rev-vdW-DF2 on r2SCAN+rVV10 geometries run on Si27C18O45H54 model of organosilicate glass (SiCOH) with a methyl-to-silicon ratio of 2:3, one HCl molecule, at the minimum-energy site of one simulation cell, centre 2.92 Å from the closest atom of the guest-free glass, closest contact H···O = 1.91 Å (remark: not checked against measurements; the glass is a bond-switching model) finished: solution energy E_sol (gas-phase reference, negative = bound) = -0.41 eV
rev-vdW-DF2 on r2SCAN+rVV10 geometries run on amorphous SiOCN (hydrogen content 11 at.%, cell composition Si40O40N18C10H14), one NO molecule, at the minimum-energy site of one simulation cell, centre 2.69 Å from the closest atom of the guest-free glass, closest contact N···H = 2.44 Å (remark: not checked against measurements; the glass is a bond-switching model; the search can miss sites where the gas takes an electron or reacts) finished: solution energy E_sol (gas-phase reference, negative = bound) = -0.37 eV
PBEsol on rescaled r2SCAN geometries run on TiSi2 (space group Cmcm), interstitial F, most stable site, F taken from HF with release of H2 (remark: not checked against measurements) finished: solution energy E_sol excluding zero-point energy = 3.40 eV, E_sol incl. r2SCAN ZPE = 3.36 eV
RPBE on r2SCAN geometries run on an extra Zr atom in amorphous Ta2N, relaxed from the largest voids, mean over sites (remark: not checked against measurements; a learned potential made the glass; the glass settled further at some sites) finished: solution energy with bulk zirconium as the reference state = -0.55 eV